First-principles data

RPBE predicts that antimony diffusion along the Σ11 (113)[1-10] symmetric tilt grain boundary in face-centered cubic rhodium (remark: the same calculation in r2SCAN missed its lab check) has an energy penalty for substitutional occupancy by Sb relative to its most stable state there of 0.00 eV and a ΔE(Sb_Rh–V_Rh) vs. the lowest-energy Sb configuration there of 0.92 eV.